First-principles data

a mean-field microkinetic model on rev-vdW-DF2 (worse than guessing on published processes) predicts that thermal ALD of TiSi2 on Si-terminated C54-TiSi2(111) from TiCl4, then SiH4, then H2 (doses: 10 Pa for 2 s then 100 Pa for 10 s then 100 Pa for 10 s, with 5 s purges) (remark: this model missed its lab check; some by-products' volatility is assumed; saturation is unsure, as dense layers rebuild the surface; self-limited growth) has a net per-cycle Si growth at 300 °C of 4.5 atoms/nm², a net per-cycle Ti growth at 300 °C of 2.2 atoms/nm², a net per-cycle Si growth at 400 °C of 4.6 atoms/nm² and a net per-cycle Ti growth at 400 °C of 2.3 atoms/nm².

a mean-field microkinetic model on RPBE//rev-vdW-DF2 (worse than guessing on published processes) predicts that thermal ALD of TaSi<sub>2</sub> on Si-terminated TaSi<sub>2</sub>(10-12) using TaI<sub>5</sub>, SiH<sub>4</sub> and H<sub>2</sub> in sequence (doses: 10 Pa for 2 s then 100 Pa for 10 s then 100 Pa for 10 s, with 5 s purges) (remark: this model missed its lab check; growth from the precursor alone may be false; some by-products' volatility is assumed; saturation is unsure, as dense layers rebuild the surface; self-limited growth) has a net per-cycle Si growth at 400 °C of 8.2 atoms/nm² and a net per-cycle Ta growth at 400 °C of 4.1 atoms/nm².